Compound, System, Method, Remark, Segregation energy from a substitutional site in bulk Cu (negative if bound) (most stable site) [eV]
fcc Cu symmetric tilt Σ5 (310)/[001] GB with F solute, one segregated atom for every 0.81 nm² of boundary, RPBE, the same calculation in r2SCAN missed its lab check, -0.94